Simulation summary

We ran r2SCAN+rVV10 on (C10H10N2I)(PF6) (C2/m) and found that its formation energy is -0.70 eV/atom.
We ran DFT (r2SCAN) on orthorhombic GaAu3Ba4 (#25) and found that its formation energy is -0.68 eV/atom.